DFT results

formula  space group  method  result
K4TiS4  P42/nmc, no. 137  r2SCAN+rVV10  shortest Ti–S distance 2.27 angstrom; shortest K–S distance 3.19 angstrom
Ti7NbN8  Fm-3m, no. 225  r2SCAN  shortest Ti–N distance 2.10 angstrom; shortest Nb–N distance 2.16 angstrom
ScMgPt  Cmcm, no. 63  r2SCAN  shortest Mg–Pt distance 2.77 angstrom; shortest Sc–Pt distance 2.78 angstrom
CsRbAu4P2  I-4m2  r2SCAN+rVV10  shortest Au–P distance 2.33 angstrom; shortest Rb–Au distance 3.76 angstrom; shortest Cs–Au distance 3.78 angstrom
RaMg2Sb2  P-3m1, no. 164  r2SCAN+rVV10  shortest Mg–Sb distance 2.89 angstrom; shortest Ra–Sb distance 3.60 angstrom
Ru2GeSi  P4/mmm  r2SCAN  shortest Ru–Si distance 2.54 angstrom; shortest Ru–Ge distance 2.60 angstrom
CsYPuBr6  P-31c, no. 163  r2SCAN+U  shortest Y–Br distance 2.81 angstrom; shortest Pu–Br distance 3.02 angstrom; shortest Cs–Br distance 3.65 angstrom
Sr8Mg  I4/mmm, no. 139  r2SCAN  shortest Sr–Mg distance 4.02 angstrom; closest Sr–Sr contact distance 4.02 angstrom